{"compound": "cubic rocksalt (B1) AlN with beryllium and zirconium substituting 25% and 25% of the cations, respectively", "system": "fully relaxed, single Al₂₄Be₁₂Zr₁₂N₄₈ SQS", "method": "PBEsol", "remark": "not checked against measurements", "lattice constant a [Å]": 4.229}
{"compound": "layered hexagonal (held flat) GaN with In on 16.7% of the cation sites", "system": "clamped to the wurtzite phase's (0001) plane at +1% biaxial strain, one quasi-random Ga40In8N48 cell", "method": "LDA", "remark": "not checked against measurements", "lattice constant a [Å]": 3.243, "lattice constant c [Å]": 5.026}
{"compound": "planar-constrained hexagonal h-ZnO doped with La on 8.33% of cation sites and charge-balanced by 4.17% cation vacancies", "system": "fully relaxed, single Zn₄₂La₄O₄₈ SQS", "method": "r2SCAN", "remark": "not checked against measurements", "lattice constant a [Å]": 3.451, "lattice constant c [Å]": 4.617}
{"compound": "polar orthorhombic (Pca21) HfO2 with Y on 3.12% of the cation sites and P on 3.12% of the cation sites", "system": "stress-free, one quasi-random Hf30YPO64 cell", "method": "HSE06", "remark": "not checked against measurements", "lattice constant a [Å]": 5.263, "lattice constant b [Å]": 5.043, "lattice constant c [Å]": 5.083}
{"compound": "strontium and titanium co-doped zinc blende AlN, 8.33 at.% Sr and 8.33 at.% Ti on the cation sublattice", "system": "fully relaxed, single Al₄₀Sr₄Ti₄N₄₈ SQS", "method": "r2SCAN+rVV10", "remark": "not checked against measurements", "lattice constant a [Å]": 4.473}
{"compound": "layered hexagonal (held flat) Zn0.67Mg0.33O with Sr on 16.7% of the cation sites", "system": "stress-free, one quasi-random Zn24Mg16Sr8O48 cell", "method": "LDA", "remark": "not checked against measurements", "lattice constant a [Å]": 3.529, "lattice constant c [Å]": 4.457}
{"compound": "layered hexagonal (held flat) GaN with Mg on 16.7% of the cation sites and Si on 16.7% of the cation sites", "system": "clamped to the wurtzite phase's (0001) plane at -2% biaxial strain, one quasi-random Ga32Mg8Si8N48 cell", "method": "PBEsol", "remark": "not checked against measurements", "lattice constant a [Å]": 3.108, "lattice constant c [Å]": 5.342}
{"compound": "rock salt AlN with Be on 8.33% of the cation sites and Zr on 8.33% of the cation sites", "system": "stress-free, one quasi-random Al40Be4Zr4N48 cell", "method": "r2SCAN", "remark": "not checked against measurements", "lattice constant a [Å]": 4.103}
{"compound": "rutile-structured TiO₂ with O-site S substitution (1 in 16 f.u.)", "system": "stress-free, space group Fmm2, the ideal rutile cell's axes a ≤ b", "method": "LDA", "remark": "not checked against measurements; the rutile cell can't hold a distortion that may lower it", "lattice constant a [Å]": 4.600, "lattice constant b [Å]": 4.600, "lattice constant c [Å]": 2.932, "volume per formula unit [Å³]": 31.01, "largest deviation of a cell angle from 90° [degrees]": 1.5}
{"compound": "cubic rocksalt (B1) Al₀.₆₇Sc₀.₃₃N with calcium and silicon substituting 8.33% and 8.33% of the cations, respectively", "system": "fully relaxed, single Al₂₄Sc₁₆Si₄Ca₄N₄₈ SQS", "method": "r2SCAN", "remark": "not checked against measurements", "lattice constant a [Å]": 4.294}
{"compound": "AlN:In,Y (12.5 and 12.5 cat%, respectively), layered hexagonal structure with the layers fixed flat", "system": "fully relaxed, single Al₃₆In₆Y₆N₄₈ SQS", "method": "PBEsol", "remark": "not checked against measurements", "lattice constant a [Å]": 3.439, "lattice constant c [Å]": 4.397}
{"compound": "AlN:Be,Zr (16.7 and 16.7 cat%, respectively), layered hexagonal structure with the layers fixed flat", "system": "fully relaxed, single Al₃₂Be₈Zr₈N₄₈ SQS", "method": "PBEsol", "remark": "not checked against measurements", "lattice constant a [Å]": 3.320, "lattice constant c [Å]": 4.325}
{"compound": "GaN:Mg,Ge (25 and 25 cat%, respectively), layered hexagonal structure with the layers fixed flat", "system": "fully relaxed, single Ga₂₄Mg₁₂Ge₁₂N₄₈ SQS", "method": "LDA", "remark": "not checked against measurements", "lattice constant a [Å]": 3.345, "lattice constant c [Å]": 4.483}
{"compound": "AlN:In,Lu (4.17 and 4.17 cat%, respectively), layered hexagonal structure with the layers fixed flat", "system": "fully relaxed, single Al₄₄In₂Lu₂N₄₈ SQS", "method": "r2SCAN", "remark": "not checked against measurements", "lattice constant a [Å]": 3.336, "lattice constant c [Å]": 4.226}
{"compound": "zinc blende Zn₀.₆₇Mg₀.₃₃O doped with Al on 12.5% of cation sites, charge-compensated by cation vacancies on 6.25% of cation sites", "system": "fully relaxed, single Zn₂₃Mg₁₆Al₆O₄₈ SQS", "method": "LDA", "remark": "not checked against measurements", "lattice constant a [Å]": 4.472}
{"compound": "rock salt GaN with Mg on 4.17% of the cation sites and Ta on 2.08% of the cation sites", "system": "stress-free, one quasi-random Ga45Mg2TaN48 cell", "method": "PBEsol", "remark": "not checked against measurements", "lattice constant a [Å]": 4.232}
{"compound": "cubic zinc-blende BeO with 8.33% of the cations substituted by Zn", "system": "fully relaxed, single Be₄₄Zn₄O₄₈ SQS", "method": "r2SCAN", "remark": "not checked against measurements", "lattice constant a [Å]": 3.862}
{"compound": "polar Pca2₁ phase of Hf₀.₅Zr₀.₅O₂ with 6.25 cat.% K and compensating vacancies on 4.69% of O sites", "system": "fully relaxed, single Hf₁₅Zr₁₅K₂O₆₁ SQS", "method": "HSE06", "remark": "not checked against measurements; a more distorted form of the stress-free polar phase is lower", "lattice constant a [Å]": 5.274, "lattice constant b [Å]": 5.039, "lattice constant c [Å]": 5.130}
{"compound": "BN", "space_group": "P63mc", "system": "wurtzite structure", "method": "r2SCAN", "lattice constant a [Å]": 2.544, "lattice constant c [Å]": 4.209}
{"compound": "perovskite-phase CaTiO₃ with 1 magnesium and 2 niobium co-substituted for titanium in every 8 formula units", "system": "stress-free P1 cell, most stable ordering found, pseudocubic frame with a ≤ b ≤ c", "method": "r2SCAN+rVV10", "remark": "not checked against measurements", "lattice constant a [Å]": 3.830, "lattice constant b [Å]": 3.841, "lattice constant c [Å]": 3.858, "volume per formula unit [Å³]": 56.73, "mean bond angle at the anions that join octahedra [degrees]": 152.4, "largest deviation of a cell angle from 90° [degrees]": 1.3}
{"compound": "zinc and germanium co-doped zinc blende AlN, 25 at.% Zn and 25 at.% Ge on the cation sublattice", "system": "fully relaxed, single Al₂₄Zn₁₂Ge₁₂N₄₈ SQS", "method": "r2SCAN+rVV10", "remark": "not checked against measurements", "lattice constant a [Å]": 4.431}
{"compound": "layered hexagonal (held flat) AlN with Mg on 16.7% of the cation sites and Ti on 16.7% of the cation sites", "system": "clamped to the wurtzite phase's (0001) plane at -3% biaxial strain, one quasi-random Al32Mg8Ti8N48 cell", "method": "r2SCAN", "remark": "not checked against measurements", "lattice constant a [Å]": 3.094, "lattice constant c [Å]": 4.598}
{"compound": "Pca2₁ HfO₂ with 12.5% La on cation sites and compensating vacancies on 3.12% of O sites, dopants filling adjacent cation planes perpendicular to the b axis in turn", "system": "no applied stress or strain, modeled with a Hf₂₈La₄O₆₂ cell", "method": "HSE06", "remark": "not checked against measurements", "lattice constant a [Å]": 5.288, "lattice constant b [Å]": 5.125, "lattice constant c [Å]": 5.140}
{"compound": "AlN:Mg,Hf (16.7 and 16.7 cat%, respectively), layered hexagonal structure with the layers fixed flat", "system": "0% biaxial strain relative to the wurtzite phase's (0001) plane, one Al₃₂Mg₈Hf₈N₄₈ SQS cell", "method": "LDA", "remark": "not checked against measurements", "lattice constant a [Å]": 3.219, "lattice constant c [Å]": 4.451}